At the r²SCAN level, SnC₉Si₂ (P4̄m2, No. 115) shows a density of states within about 0.4 eV of the Fermi level of 0.041 states/eV per atom.

At the r²SCAN level, V₆SnGe (Pm3̄, No. 200) shows a bulk modulus of 184 GPa.

According to WC, Ga2AlTe4 (Aem2) (remark: doubtful: it includes the strain energy of another functional's geometry) has an energy relative to the I-42m order of 20.54 meV/atom.

At the r²SCAN level, ThCu₂Sb₂ (P3̄m1, No. 164) shows a density of 8.487 g/cm³, a mean distance to the nearest neighbour of 2.697 Å, a lattice constant a of 4.420 Å, a lattice constant c of 6.970 Å and a mean distance from the Sb site to its 4 nearest neighbours of 2.623 Å.